With MACE-MPA-0+D3(BJ) (machine-learned potential), we obtain for ordered MoSe1.5Te0.5 (Pmm2) (-0.75% biaxial strain in the (010) plane) a strain energy of 1.333 meV atom⁻¹ and a mean biaxial stress (tension positive) of -1.345 GPa.
With PBE, we obtain for matlockite-type BaFCl (P4/nmm) (-0.5% uniaxial strain along [110]) a hole conductivity effective mass (directional harmonic mean) of 1.722 m_0, a strain energy of 0.096 meV atom⁻¹ and a uniaxial stress (+ tensile, − compressive) of -0.229 GPa.
With LDA, we obtain for Ga5B2N7 (R3m) an electron effective mass m* of 0.27 m_0.
With PBEsol, we obtain for Ca2Zn3O5 (Immm) (at 16 GPa) a mean atomic volume of 10.6 Å3/atom.
Calculations on PtCoNi2Si2 (P3m1) with LDA yield a density of electronic states g(E) within roughly 0.2 eV on either side of the Fermi level of 0.505 states/eV per atom.
Calculations on MnFCl (F-43m) with HSE06 (remark: not the ground state) yield a calculated band gap of 5.23 eV.
Calculations on ZnSnN2 (P-6m2) with PBE yield a formation energy per atom of 0.31 eV/atom.
With MACE-MPA-0+D3(BJ) (machine-learned potential), we obtain for Cd3Se2Te (P3m1) (+3% biaxial strain in the (0001) plane) a lowest zone-center optical phonon frequency (negative if imaginary) of 25.21 cm-1.
Calculations on VBC (P-6m2) with r²SCAN yield a density of electronic states g(E) within roughly 0.2 eV on either side of the Fermi level of 0.572 states/eV per atom and a mean magnitude of the group velocity on the Fermi surface of 4.595 10⁵ m/s.
Calculations on In3Ga2AlN6 (P3m1) with PBEsol (remark: without LO-TO splitting) yield a highest-frequency Γ mode without LO–TO splitting of 743 cm-1.
With optB88-vdW, we obtain for TiReS2Te2 (P-6m2) a calculated band gap of 0.00 eV.
Calculations on a nanosheet of GeSe (+3% biaxial strain in its plane) with PBE yield a hole conductivity effective mass (directional harmonic mean) of 0.374 m_0, a strain energy of 9.927 meV atom⁻¹ and a mean normal membrane stress (tension positive) of 1.278 N/m.